1. NbScC₂ (R3̄m): DFT-HSE06 density of states within about 0.2 eV of the Fermi level 0.106 states/eV per atom
2. ZnPd₃ (Pm3̄m), under biaxial strain of -1.5% in the (001) plane: DFT-HSE06 density of states within about 0.2 eV of the Fermi level 0.751 states/eV per atom, mean Fermi velocity 4.493 10⁵ m/s, energy relative to the unstrained cell -1.328 meV/atom, mean in-plane stress, positive in tension 0.063 GPa
3. VNbB₈ (C2/m): HISS density of states within about 0.2 eV of the Fermi level 0.252 states/eV per atom
4. TaSi (Pnma), +0.5% [001] uniaxial strain: LDA (VWN) density of states within about 0.2 eV of the Fermi level 0.535 states/eV per atom
5. W (tungsten) (Pm3̄n), (110) plane strained biaxially by +2.4%, remaining dimensions unchanged: rMS-RPBEl density of states within about 0.2 eV of the Fermi level 0.317 states/eV per atom
6. Cu6ZnGa (P-6m2): DFT-HSE06 density of states within about 0.2 eV of the Fermi level 0.216 states/eV per atom
7. Sc3P2Se (Immm): DFT-r2SCAN density of states within about 0.2 eV of the Fermi level 0.290 states/eV per atom
8. SnPd₂La₂As (P6̄m2), P = 2 GPa: vdW-DF-cx density of states within about 0.2 eV of the Fermi level 0.549 states/eV per atom
9. As₃AlN₃P (P3m1): DFT-HSE06 density of states within about 0.2 eV of the Fermi level 0.188 states/eV per atom
10. AlFeGe (P4/nmm), +4.5% shear deformation between [110] and [001]: DFT-PBEsol density of states within about 0.2 eV of the Fermi level 0.635 states/eV per atom, energy relative to the unstrained cell 5.363 meV/atom, shear stress 2.758 GPa
11. Cr₂Zr₂Sc₄ON (I4/mmm): PBEsol+SOC density of states within about 0.2 eV of the Fermi level 0.913 states/eV per atom, largest spin moment on one atom 3.027 μB, largest orbital moment on one atom, in size 0.037 μB
12. PtIr3 (Cmmm): DFT-r2SCAN density of states within about 0.2 eV of the Fermi level 1.138 states/eV per atom, mean Fermi velocity 4.798 10⁵ m/s, Drude plasma energy (mean over directions) 8.817 eV, resistivity times mean free path, ρλ (mean over directions) 4.310 10⁻¹⁶ Ω m²
13. YZrIr2Al (I-4m2), +2.4% uniaxial strain along [001]: DFT-PBEsol density of states within about 0.2 eV of the Fermi level 0.701 states/eV per atom, uniaxial stress, positive in tension 3.376 GPa
14. SnZnAg₂ (I4̄m2): DFT-PBEsol density of states within about 0.2 eV of the Fermi level 0.330 states/eV per atom, mean Fermi velocity 10.56 10⁵ m/s, shear modulus (Hill average) 10.28 GPa, Young's modulus (Hill average) 29.72 GPa, elastic constant C11 115.9 GPa, elastic constant C12 82.97 GPa
15. Ti₂HfB₆ (P6/mmm): DFT-HSE06 density of states within about 0.2 eV of the Fermi level 0.110 states/eV per atom
16. In₂Pt₃Sr (P6/mmm), constrained to the SrPt₃Al₂ lattice: SCAN (remark: doubtful) density of states within about 0.2 eV of the Fermi level 0.285 states/eV per atom
17. Hf3Cu2 (I4/mmm), at 4 GPa: PBEsol+SOC density of states within about 0.2 eV of the Fermi level 0.742 states/eV per atom
18. Cu₃BaSi (R3m): DFT-HSE06 density of states within about 0.2 eV of the Fermi level 0.249 states/eV per atom
19. In₅P₂Bi₃ (I4̄m2): DFT-r2SCAN density of states within about 0.2 eV of the Fermi level 0.042 states/eV per atom
20. Al₂Pd₃ (I4/mmm): SCAN+rVV10 density of states within about 0.2 eV of the Fermi level 0.304 states/eV per atom
21. Y₄SiGeS₂ (I4̄m2): DFT-r2SCAN (remark: doubtful: the average over energy may be far from the value at the Fermi level itself, and can even change the other way) density of states within about 0.2 eV of the Fermi level 0.156 states/eV per atom
22. Ga₃Ru₂ (I4/mmm), +0.75% [100] uniaxial strain: DFT-r2SCAN density of states within about 0.2 eV of the Fermi level 0.340 states/eV per atom, energy relative to the unstrained cell 0.566 meV/atom, uniaxial stress, positive in tension 1.731 GPa
23. GaP (gallium phosphide) (I4mm): SCAN density of states within about 0.2 eV of the Fermi level 0.351 states/eV per atom, mean Fermi velocity 8.459 10⁵ m/s
24. Zn₂MgSrGe₂ (P3̄m1), under biaxial strain of -0.8% in the (0001) plane: DFT-PBEsol density of states within about 0.2 eV of the Fermi level 0.192 states/eV per atom, energy relative to the unstrained cell 1.160 meV/atom, mean in-plane stress, positive in tension -1.257 GPa
25. B2 PdMn, (110) plane strained biaxially by +2%, remaining dimensions unchanged: mBEEF (remark: not the ground state) density of states within about 0.2 eV of the Fermi level 0.524 states/eV per atom, spin polarisation near the Fermi level -39.57 %, largest spin moment on one atom 4.259 μB; vs lab value: unstrained PdMn (P4/mmm): ordered moment 4.4 μB (for Mn, neutron diffraction)
26. Pt₂PdTeS₄Se (P1): rVV10 density of states within about 0.2 eV of the Fermi level 0.285 states/eV per atom
27. AlZn₃Cd₂ (R3̄m): N12 density of states within about 0.2 eV of the Fermi level 0.331 states/eV per atom
28. LiPt₂B (P3̄m1): HSE12s density of states within about 0.2 eV of the Fermi level 0.184 states/eV per atom, mean Fermi velocity 7.345 10⁵ m/s
29. ZnRu₂W (Fm3̄m): DFT-HSE06 density of states within about 0.2 eV of the Fermi level 0.062 states/eV per atom
30. Mo₅Lu (P4/mmm), constrained to the LaMo₅ lattice: DFT (LDA) density of states within about 0.2 eV of the Fermi level 0.845 states/eV per atom
31. Sc3ZnAl2 (P4/mmm): AM05 density of states within about 0.2 eV of the Fermi level 0.573 states/eV per atom
32. VTaCN (P3̄m1): rSCAN density of states within about 0.2 eV of the Fermi level 0.649 states/eV per atom